Calculated properties

formula, space group, case, functional, remark, result
BaSr3F8, Pm-3m, K on Ba's site, r²SCAN with HSE06 band edges, further charges may be stable, acceptor level (0/−) above Ev 2.41 eV; acceptor level (0/−) below Ec 6.21 eV
Na2PdO2, Immm, interstitial O, r²SCAN with HSE06 band edges, further charges may be stable, acceptor level (0/−) above Ev 1.68 eV; acceptor level (0/−) below Ec 1.43 eV
Y3O4Br, No. 63, "C_O defect, Wyckoff position 8f (0, 0.27, 0.09)", r²SCAN with HSE06 band edges, further charges may be stable, donor level (+/0) above Ev 3.24 eV; donor level (+/0) below Ec 2.53 eV; acceptor level (0/−) above Ev 3.41 eV; acceptor level (0/−) below Ec 2.37 eV; double acceptor level (−/2−) above Ev 4.18 eV; double acceptor level (−/2−) below Ec 1.60 eV
CdBeS2, No. 122, Al_Be defect, DFT-HSE06, -, donor level (+/0) above Ev 3.47 eV; donor level (+/0) below Ec 0.05 eV